Computed values

## In₂AlSb₃(100) (I4̄m2), t_film = 6.8 Å
PBEsol results
remark: doubtful
work function: 4.66 eV

## AuAg(101̄1) (R3̄m), t_film = 10.1 Å
PBE results
work function: 4.77 eV